Compound  Space group  Case  Theory  Result
Ge8SSe7  No. 6  applied [010]–[100] shear of +2.4%  rev-vdW-DF2  conduction-band effective mass 0.24 m₀
CoCO3  R-3c  spins ferromagnetic  LDA  net magnetization 0.6 μB per atom